{"formula": "P2Rh3", "sg": "No. 115", "xc": "hybrid DFT (HSE06)", "volume per atom [Å3/atom]": 13.6}
{"formula": "Al4AsSb3", "sg": "No. 115", "case": "+2% uniaxial strain along [100]", "xc": "PET-MAD-S 1.6 (machine-learned potential)", "strain energy [meV atom⁻¹]": 2.669, "axial stress under uniaxial loading (tensile positive) [GPa]": 1.554}
{"formula": "3R-CuLaO2", "case": "+2.4% biaxial strain in the (0001) plane, other dimensions held", "xc": "hybrid DFT (HSE06)", "average nearest-neighbor distance [Å]": 1.987, "shortest bond length from La to its first coordination sphere [Å]": 2.486, "maximum first-shell bond length around lanthanum [Å]": 2.486}
{"formula": "F4Pt", "sg": "No. 43", "xc": "DFT-PBEsol", "remark": "without LO-TO splitting", "highest phonon wavenumber at q = 0 (without LO–TO splitting) [cm⁻¹]": 663}